Calculated properties

La2Ni2In (Pbam) by r2SCAN+rVV10 -> density ρ 7.54 g/cm³, energy relative to the most stable decomposition products -3 meV per atom, cohesive energy 4.63 eV/atom, total DOS at the Fermi energy 0.60 per eV per atom
rhombohedral Ga₂Ac₂Te (#166) by r2SCAN+rVV10 -> density ρ 7.83 g/cm³, energy relative to the most stable decomposition products -48 meV per atom, cohesive energy 4.46 eV/atom, total DOS at the Fermi energy 0.22 per eV per atom
trigonal GaFeTeO₆ (#163) by r2SCAN -> density ρ 6.10 g/cm³, energy relative to the most stable decomposition products 76 meV per atom, cohesive energy 4.45 eV/atom
cubic Hf₄O (#221), without spin polarization by r2SCAN -> density ρ 13.35 g/cm³, cohesive energy 6.77 eV/atom, total DOS at the Fermi energy 0.616 per eV per atom
rhombohedral InZn₂SbO₆ (#146) by r2SCAN -> density ρ 6.78 g/cm³, energy relative to the most stable decomposition products 13 meV per atom, cohesive energy 4.14 eV/atom
orthorhombic SnUTe₄ (#36) by r2SCAN+rVV10 -> density ρ 6.98 g/cm³, energy relative to the most stable decomposition products 35 meV per atom, cohesive energy 3.85 eV/atom
tetragonal Zn₄MgY₃ (#123) by r2SCAN+rVV10 -> density ρ 5.45 g/cm³, energy relative to the most stable decomposition products 74 meV per atom, cohesive energy 3.00 eV/atom, total DOS at the Fermi energy 0.61 per eV per atom
monoclinic InNa₃S₃ (#15) by r2SCAN -> density ρ 2.65 g/cm³, energy relative to the most stable decomposition products 5 meV per atom, cohesive energy 3.26 eV/atom
claudetite II (As2O3) (P21/c) by r2SCAN+U -> density ρ 4.03 g/cm³, energy relative to the most stable decomposition products -118 meV per atom [lab value: density = 4020 kg/m³, or 4.02 g/cm³ (monoclinic (claudetite II))]
monoclinic In₃CuSb₂Te₂ (#8) by r2SCAN+rVV10 -> density ρ 5.84 g/cm³, energy relative to the most stable decomposition products 20 meV per atom, cohesive energy 3.08 eV/atom
zircon-type lutetium orthovanadate by r2SCAN -> density ρ 6.30 g/cm³, energy relative to the most stable decomposition products -196 meV per atom, cohesive energy 6.64 eV/atom [lab value: density = 6.266 g/cm³ (zircon-type, single crystal, 296 K, X-ray density, single-crystal X-ray diffraction)]
monoclinic NbTa₂Te₆ (#8) by r2SCAN+D4 -> density ρ 8.34 g/cm³, energy relative to the most stable decomposition products 11 meV per atom, total DOS at the Fermi energy 0.35 per eV per atom
cubic Al₃₂SbN₃₁ (#215) by r2SCAN -> density ρ 3.40 g/cm³, energy relative to the most stable decomposition products 127 meV per atom, cohesive energy 5.62 eV/atom
SrSn2P2 (R-3m) by r2SCAN+rVV10 -> density ρ 4.98 g/cm³, energy relative to the most stable decomposition products -26 meV per atom, cohesive energy 3.80 eV/atom
monoclinic Nb₂CdPb₃O₉ (#8) by r2SCAN -> density ρ 8.02 g/cm³, energy relative to the most stable decomposition products 22 meV per atom, cohesive energy 5.25 eV/atom
orthorhombic TiHf₂N (#71) by r2SCAN -> density ρ 10.74 g/cm³, energy relative to the most stable decomposition products 59 meV per atom, cohesive energy 6.62 eV/atom, total DOS at the Fermi energy 0.45 per eV per atom
cubic Ca₂₆BaO₂₇ (#225) by r2SCAN0 -> density ρ 3.56 g/cm³
triclinic PdB₂₆N₂₇ (#1) by r2SCAN+rVV10 -> density ρ 2.61 g/cm³, energy relative to the most stable decomposition products 101 meV per atom, cohesive energy 6.77 eV/atom
cubic Ir₃Ho₂Dy₂ (#199), without spin polarization by r2SCAN -> density ρ 13.35 g/cm³, total DOS at the Fermi energy 0.428 per eV per atom
orthorhombic AgLaBaSe₃ (#63) by r2SCAN+rVV10 -> density ρ 6.00 g/cm³, energy relative to the most stable decomposition products -30 meV per atom, cohesive energy 4.81 eV/atom
chalcopyrite silver gallium telluride by r2SCAN -> density ρ 5.85 g/cm³, energy relative to the most stable decomposition products -42 meV per atom, cohesive energy 2.90 eV/atom [lab value: density = 6.05 g/cm³ (chalcopyrite, X-ray), cohesive energy = 2.81 eV per atom (mass spectrometry)]
Ca8Mg8SiO4(AsO4)7F8 (C2) by r2SCANh -> density ρ 3.73 g/cm³, energy relative to the most stable decomposition products 24 meV per atom
Sr2Ni2Cu15 (R-3m) by r2SCAN -> density ρ 7.84 g/cm³, energy relative to the most stable decomposition products 46 meV per atom, cohesive energy 3.76 eV/atom, total DOS at the Fermi energy 0.39 per eV per atom
orthorhombic Mn₄Mg₃Si₄ (#71) by r2SCAN -> density ρ 3.78 g/cm³, energy relative to the most stable decomposition products 144 meV per atom, cohesive energy 3.50 eV/atom, total DOS at the Fermi energy 0.48 per eV per atom
cubic Hf₂SrBaO₆ (#225) by r2SCAN -> density ρ 7.88 g/cm³, energy relative to the most stable decomposition products 23 meV per atom, cohesive energy 6.99 eV/atom
orthorhombic Sc₄AsTe₃ (#65) by r2SCAN -> density ρ 5.44 g/cm³, energy relative to the most stable decomposition products 49 meV per atom, cohesive energy 4.62 eV/atom, total DOS at the Fermi energy 0.54 per eV per atom
Gd8GaAl7O24 (P-1) by r2SCAN -> density ρ 7.53 g/cm³, energy relative to the most stable decomposition products 6 meV per atom, cohesive energy 6.70 eV/atom
Sc4AgAlSi4 (P4/m) by r2SCAN -> density ρ 4.03 g/cm³, energy relative to the most stable decomposition products 9 meV per atom, cohesive energy 4.84 eV/atom, total DOS at the Fermi energy 0.29 per eV per atom
orthorhombic Al₄CdSb₄S (#44) by r2SCAN -> density ρ 4.32 g/cm³, energy relative to the most stable decomposition products 14 meV per atom, cohesive energy 3.25 eV/atom
CaMgTi2O6 (Pmc21) by r2SCAN -> density ρ 4.03 g/cm³, energy relative to the most stable decomposition products 65 meV per atom, cohesive energy 6.30 eV/atom
ZnGa2GeN4 (Pmn21) by r2SCAN -> density ρ 6.10 g/cm³, energy relative to the most stable decomposition products -1 meV per atom, cohesive energy 4.27 eV/atom
AgCuS (Cmcm) by r2SCAN -> density ρ 6.14 g/cm³, energy relative to the most stable decomposition products 17 meV per atom, cohesive energy 3.42 eV/atom [lab value: density = 6.26 g/cm³ (stromeyerite, from X-ray cell)]